Simulation summary

W-Pt-Cu-Ag compound WPt3CuAg in I4/mmm / r2SCAN meta-GGA / reflectance at 589 nm: 58.12 % / refractive index at a wavelength of 589 nm: 2.914 / absorption index k at 589 nm: 3.537 / refractive index at a wavelength of 193 nm: 1.389 / absorption index k at 193 nm: 1.899
zinc hafnium nitride ZnHfN2 in Fdd2 / HSE06+BSE / reflectance at 589 nm: 20.07 % / refractive index at a wavelength of 589 nm: 2.623